Simulation summary

Ca2Sb2O7 [Imma]
functional: DFT (r2SCAN)
B/G ratio: 1.62
longitudinal acoustic velocity: 7.42 km s⁻¹
speed of sound (transverse waves): 4.32 km s⁻¹
mean acoustic wave velocity: 4.79 km s⁻¹
θD: 611 K
minimal lattice thermal conductivity (k_min): 1.6 W/(m K)

cesium potassium manganese bromide CsK2MnBr5 [I4/mcm]
functional: hybrid DFT (HSE06)
size of the largest magnetic moment inside any manganese atomic sphere: 4.40 μB

KLiAg2Cl4 [I222]
functional: r²SCAN+rVV10
abs(CQ) for Li: 0.052 MHz
frequency of the uppermost Li NQR line: 0.027 MHz
Vzz(Ag): -11.2 ×10²¹ V/m²
EFG asymmetry (Ag): 1
Vzz(Cl): 8.75 ×10²¹ V/m²
EFG asymmetry (Cl): 0.26

GdMoO4F [P2_1/c], gadolinium-155 Mössbauer spectra
functional: DFT (r2SCAN)
isomer shift δ at the Gd site referred to a source embedded in SmPd3: 0.58 mm/s
quadrupolar coupling constant at the Gd nucleus: 4.12 mm/s
Vzz(Gd): 9.35 ×10²¹ V/m²
EFG asymmetry (Gd): 0.59

intermetallic MgZn2Ga [P4/mmm]
functional: DFT (r2SCAN)
formation enthalpy: 0.0 eV atom⁻¹

barium indium neptunium oxide Ba2InNpO6 [Fm-3m]
functional: DFT (r2SCAN)
average electron effective mass: 2.30 mₑ

lanthanum gallium telluride La5Ga2Te2 [Cmce]
functional: r²SCAN+rVV10
Js: 0.12 T
spin polarisation at the Fermi level: 43 %

intermetallic Sr2Ru2Ga3 [C2/m]
functional: DFT (r2SCAN)
bulk modulus: 73 GPa

magnesium nickel germanide Mg3Ni2Ge2 [Pbcm]
functional: DFT (r2SCAN)
atomic volume: 16 Å³ per atom

thallium calcium nickel fluoride Tl3CaNi2F9 [P-3m1]
functional: r²SCAN+U
absolute value of the spin moment μS at the Ni site (SOC included): 1.75 μB

Rb3CrNp3Se8 [R-3m]
functional: r²SCAN+rVV10
current spin polarisation P: 100 %

scandium cobalt silicide ScCoSi3 [I4mm]
functional: DFT (r2SCAN)
abs(CQ) for Co: 7.93 MHz
frequency of the uppermost Co NQR line: 1.70 MHz